Computed values

| formula | symmetry | functional | result |
|---|---|---|---|
| NiSi2S5 | P-1 | r2SCAN+rVV10 | largest atomic magnetic moment 1.40 μ_B; saturation magnetisation μ_0M_s 0.00 T; magnitude of the spin polarisation P at the Fermi energy 0.00 % |
| Ag2Ge2RuS5 | Amm2 | r2SCAN+rVV10 | ΔEf -0.34 eV/atom |